crystal, system, theory, remark, initial-state Zn 1s binding energy relative to the average for zinc in the defect-free film [eV], "Zn 1s BE shift (initial state only, same atom, defective minus pristine) [eV]"
amorphous form of InGaZnO4, "Zn atom (bonded to 4 O; 3.57 Å from the defect) at an O vacancy holding one H (charge +1; as H on metal; the missing O was bonded to 1 Ga and 2 Zn; nearest metals Zn at 1.8 Å, Zn at 2.6 Å, Ga at 3.5 Å, Zn at 3.6 Å and Zn at 3.6 Å)", r²SCAN, "not checked against measurements; a learned potential made the glass; includes a lasting rearrangement of the glass; without the cell's charged background, about 0.2 eV higher per unit of positive charge; with the core hole its sign may differ", 0.44, -0.01